Computed values

scission of Mo(C6H6)2* into Mo(C6H6)* and C6H6* on Si-terminated MoSi2 (112) in its tetragonal form, precovered with 6.1 Cl atoms per nm², lateral cell area: 1.65 nm² by harmonic transition-state theory on RPBE//rev-vdW-DF2 (remark: the surface itself rearranges; includes a transfer of charge that depends on the cell, and is probably overstated; the barrier may be too high, as the path starts above the reactants' lowest state; the layer rearranges into a higher form than its reference, and a lower one may exist; the search may have missed a lower arrangement of the layer; may include a further rebuilding of the surface; only an estimate, as no saddle converged; may be too fast, as any rise to the separated fragments isn't counted) -> 200 °C forward rate constant, log10(k/s⁻¹) -28.5, 300 °C forward rate constant, log10(k/s⁻¹) -21.4, 400 °C forward rate constant, log10(k/s⁻¹) -16.3
reaction Ru(tmm)(CO)3* → Ru(CH2C(CH)CH2)(CO)3* + H* on Al/Ru-terminated RuAl(110), tmm: trimethylenemethane by harmonic transition-state theory on rev-vdW-DF2 (remark: this method missed its lab check on barriers; a pose with a barely broken bond is lower) -> 200 °C forward rate constant, log10(k/s⁻¹) 10.9, 300 °C forward rate constant, log10(k/s⁻¹) 11.3, 400 °C forward rate constant, log10(k/s⁻¹) 11.5
reaction Al(N(CH3)2)* → Al* + N(CH3)2* on Al/Cu-terminated θ-CuAl2(101) by harmonic transition-state theory on r²SCAN+rVV10//rev-vdW-DF2 (remark: the same calculation in rev-vdW-DF2 missed its lab check on barriers) -> 200 °C forward rate constant, log10(k/s⁻¹) 6.0, 300 °C forward rate constant, log10(k/s⁻¹) 7.2, 400 °C forward rate constant, log10(k/s⁻¹) 8.1, log10 of the reverse rate constant in s⁻¹ at 300 °C, per site at unit coverages 6.3
the reaction Hf(MeCp)(NH2)* → Hf(MeCp)* + NH2* on Hf/N-terminated HfN(100) by harmonic transition-state theory on optB88-vdW//rev-vdW-DF2 (remark: the same calculation in rev-vdW-DF2 missed its lab check on barriers) -> 200 °C forward rate constant, log10(k/s⁻¹) -2.2, 300 °C forward rate constant, log10(k/s⁻¹) 0.4, 400 °C forward rate constant, log10(k/s⁻¹) 2.3, log10 of the reverse rate constant in s⁻¹ at 300 °C, per site at unit coverages 10.7
reaction Ru(CH2CHCHCH2)(PhEt)* → Ru(PhEt)* + CH2CHCHCH2* on Ru(0001) precovered with 5.0 O per nm², 1.59 nm² cell, PhEt: ethylbenzene by harmonic transition-state theory on rev-vdW-DF2 (remark: this method missed its lab check on clean surfaces' barriers; a pose with a barely broken bond is lower; an adsorbed state may be short-lived; the barrier may be far too high, as the path may not begin at the reactant's lowest pose; DFT didn't follow the whole path; may be too fast, as any rise to the separated fragments isn't counted) -> 200 °C forward rate constant, log10(k/s⁻¹) 1.9, 300 °C forward rate constant, log10(k/s⁻¹) 4.1, 400 °C forward rate constant, log10(k/s⁻¹) 5.6
dissociation of adsorbed CH3OH into adsorbed CH2OH and H on N(CH3)2-precovered Mo(321) (3.6 N(CH3)2 per nm²), lateral cell area: 1.11 nm² by harmonic transition-state theory on rev-vdW-DF2 (remark: this method missed its lab check on clean surfaces' barriers) -> 200 °C forward rate constant, log10(k/s⁻¹) 5.4, 300 °C forward rate constant, log10(k/s⁻¹) 6.6, 400 °C forward rate constant, log10(k/s⁻¹) 7.5, log10 of the reverse rate constant in s⁻¹ at 300 °C, per site at unit coverages 3.9, log10 of the reactive sticking coefficient at 300 °C, neglecting site blocking by the layer -7.6
reaction Al(N(CH3)2)(EtCp)* → Al(N(CH3)2)* + (EtCp)* on Al-terminated Ni2Al3(10-11) by harmonic transition-state theory on optB88-vdW//rev-vdW-DF2 (remark: the same calculation in rev-vdW-DF2 missed its lab check on barriers) -> 200 °C forward rate constant, log10(k/s⁻¹) 7.6, 300 °C forward rate constant, log10(k/s⁻¹) 8.5, 400 °C forward rate constant, log10(k/s⁻¹) 9.1, log10 of the reverse rate constant in s⁻¹ at 300 °C, per site at unit coverages 6.2
dissociation of adsorbed SiCl4 into adsorbed SiCl3 and Cl on the Si-terminated C54-TiSi2(111) surface precovered with 3.7 CH3CH(CH3)O/nm², lateral cell area: 1.36 nm² by harmonic transition-state theory on optB88-vdW//rev-vdW-DF2 (remark: the same calculation in rev-vdW-DF2 missed its lab check on clean surfaces' barriers; the surface itself rearranges; the barrier may be too low, as DFT didn't follow the whole path; may be too fast, as any rise to the separated fragments isn't counted) -> 200 °C forward rate constant, log10(k/s⁻¹) 4.8, 300 °C forward rate constant, log10(k/s⁻¹) 6.3, 400 °C forward rate constant, log10(k/s⁻¹) 7.4, log10 of the reactive sticking coefficient at 300 °C, neglecting site blocking by the layer -3.8
AlH(CH3)2* → Al(CH3)2* + H* on Al/Ni-terminated NiAl(110) with 3.0 (EtCp) per nm² already adsorbed, lateral cell area: 1.64 nm² by harmonic transition-state theory on rev-vdW-DF2 (remark: this method missed its lab check on clean surfaces' barriers; the layer rearranges into a higher form than its reference, and a lower one may exist) -> 200 °C forward rate constant, log10(k/s⁻¹) 11.9, 300 °C forward rate constant, log10(k/s⁻¹) 12.2, 400 °C forward rate constant, log10(k/s⁻¹) 12.4, log10 of the reverse rate constant in s⁻¹ at 300 °C, per site at unit coverages 12.5
reaction SiH3Cl* → SiH2Cl* + H* on Si-terminated CoSi2(111) precovered with 2.7 Me-amd per nm², 1.49 nm² cell, Me-amd: N,N'-dimethylacetamidinate by harmonic transition-state theory on rev-vdW-DF2 (remark: this method missed its lab check on clean surfaces' barriers; the layer has a lower arrangement that the search missed; DFT didn't follow the whole path) -> 200 °C forward rate constant, log10(k/s⁻¹) 9.5, 300 °C forward rate constant, log10(k/s⁻¹) 10.0, 400 °C forward rate constant, log10(k/s⁻¹) 10.3
the reaction cyclo[C(CH3)CH2CH2CHCH]* → MeCpH* + H* on Ir(100), MeCpH: 1-methylcyclopentadiene by harmonic transition-state theory on RPBE//rev-vdW-DF2 -> 200 °C forward rate constant, log10(k/s⁻¹) 11.8, 300 °C forward rate constant, log10(k/s⁻¹) 12.0, 400 °C forward rate constant, log10(k/s⁻¹) 12.2, log10 of the reverse rate constant in s⁻¹ at 300 °C, per site at unit coverages 4.9
HCHO(ads) → CH2(ads) + O(ads) on the Rh(100) surface by harmonic transition-state theory on optB88-vdW//rev-vdW-DF2 (remark: the same calculation in rev-vdW-DF2 missed its lab check on barriers) -> 200 °C forward rate constant, log10(k/s⁻¹) 3.0, 300 °C forward rate constant, log10(k/s⁻¹) 4.8, 400 °C forward rate constant, log10(k/s⁻¹) 6.1, log10 of the reverse rate constant in s⁻¹ at 300 °C, per site at unit coverages 3.6, log10 of the reactive sticking coefficient at 300 °C -0.4
reaction Zr(CH3)2(Cp)* → Zr(CH3)(Cp)* + CH3* on Al-terminated D023-ZrAl3(110) by harmonic transition-state theory on rev-vdW-DF2 (remark: this method missed its lab check on barriers) -> 200 °C forward rate constant, log10(k/s⁻¹) 10.1, 300 °C forward rate constant, log10(k/s⁻¹) 10.6, 400 °C forward rate constant, log10(k/s⁻¹) 10.9, log10 of the reverse rate constant in s⁻¹ at 300 °C, per site at unit coverages 6.6
surface reaction SiICH3_ads → CH3_ads + SiI_ads on Mo5Si3(110), Si termination by harmonic transition-state theory on RPBE//rev-vdW-DF2 -> 200 °C forward rate constant, log10(k/s⁻¹) -4.2, 300 °C forward rate constant, log10(k/s⁻¹) -1.3, 400 °C forward rate constant, log10(k/s⁻¹) 0.8, log10 of the reverse rate constant in s⁻¹ at 300 °C, per site at unit coverages 2.2
reaction Si2H6* → 2 SiH3* on Ru/Si-terminated CsCl-type RuSi(110) precovered with 3.1 PF3 per nm², lateral cell area: 0.97 nm² by harmonic transition-state theory on r²SCAN+rVV10//rev-vdW-DF2 (remark: the same calculation in rev-vdW-DF2 missed its lab check on clean surfaces' barriers; an adsorbate has partly split; it may split as it lands; the barrier may be too low, as DFT didn't follow the whole path) -> 200 °C forward rate constant, log10(k/s⁻¹) 1.2, 300 °C forward rate constant, log10(k/s⁻¹) 3.2, 400 °C forward rate constant, log10(k/s⁻¹) 4.6
cyclo[CH(CH3)CH2N(CH3)2SiHO]* → cyclo[CH(CH3)CH2N(CH3)2SiO]* + H* on Ni(111) by harmonic transition-state theory on RPBE//rev-vdW-DF2 -> 200 °C forward rate constant, log10(k/s⁻¹) 13.0, 300 °C forward rate constant, log10(k/s⁻¹) 13.0, 400 °C forward rate constant, log10(k/s⁻¹) 13.0, log10 of the reverse rate constant in s⁻¹ at 300 °C, per site at unit coverages 9.9
elementary step Si2H6* → SiH3SiH2* + H* on the Co/Si-terminated CoSi(100) surface precovered by 0.6 iPr-dad nm⁻², 1.56 nm² cell, iPr-dad: 1,4-diisopropyl-1,4-diazabutadiene by harmonic transition-state theory on RPBE//rev-vdW-DF2 (remark: it may split as it lands) -> 200 °C forward rate constant, log10(k/s⁻¹) 10.1, 300 °C forward rate constant, log10(k/s⁻¹) 10.6, 400 °C forward rate constant, log10(k/s⁻¹) 10.9
the reaction SiH3CH3* → SiH2CH3* + H* on Ni/Si-terminated NiSi(111) precovered with 8.6 CO per nm², 1.16 nm² cell by harmonic transition-state theory on RPBE//rev-vdW-DF2 (remark: the surface itself rearranges; the reactant is unbound in this method, so this means little) -> 200 °C forward rate constant, log10(k/s⁻¹) -4.1, 300 °C forward rate constant, log10(k/s⁻¹) -1.4, 400 °C forward rate constant, log10(k/s⁻¹) 0.4
CCHCHCHO(ads) → CHCHCHC(ads) + O(ads) on the Pt(111) surface by harmonic transition-state theory on optB88-vdW//rev-vdW-DF2 (remark: the same calculation in rev-vdW-DF2 missed its lab check on barriers) -> 200 °C forward rate constant, log10(k/s⁻¹) -3.3, 300 °C forward rate constant, log10(k/s⁻¹) -0.4, 400 °C forward rate constant, log10(k/s⁻¹) 1.6, log10 of the reverse rate constant in s⁻¹ at 300 °C, per site at unit coverages 3.6